DFT-r2SCAN run on HfVO4 (hafnium vanadium oxide) (P2_1/c, #14), (001) slab, d_slab = 4.9 Å finished: conduction band minimum below the vacuum level = 5.02 eV
DFT-r2SCAN run on GeSiO4 (Cmmm), As substituting for O (next to 2 Ge and 1 Si), 1 in 32 finished: cell spin magnetic moment = 1 Bohr magnetons, maximum site-projected spin moment = 0.383 Bohr magnetons
DFT-HSE06 run on CaSn2Bi2 (Cmcm) (remark: doubtful: it includes the strain energy of another functional's geometry) finished: formation energy per atom = -0.25 eV atom⁻¹
DFT-PBEsol run on LiTaO3 (lithium tantalum oxide) (Cmcm, #63), nitrogen on the oxygen site (next to 2 Li and 1 Ta), substitution level 1/18 finished: energy of substitution = 5.33 eV
DFT-r2SCAN run on Hf2VPt intermetallic (P4/mmm, #123) finished: formation energy per atom = -0.56 eV atom⁻¹
DFT-PBEsol run on As4 Sc5 Se1 (I4/m, #87), neutral scandium monovacancy (next to 5 As and 1 Se), simulation box of 30 atoms finished: DOS near E_F (about ±0.4 eV) = 0.205 states/eV per atom
DFT-r2SCAN run on MgZr2Ir3 intermetallic (P4/mmm, #123), (101) slab, d_slab = 12.4 Å finished: vacuum work function = 3.57 eV
DFT (LDA) run on CsLiHgF6 (cesium lithium mercury fluoride) (P312, #149), (11-20) slab, d_slab = 5.5 Å (remark: doubtful: the cells may differ in a second way, such as a distortion that only some of them made, so their differences needn't come from the stated change) finished: conduction band minimum below the vacuum level = 7.36 eV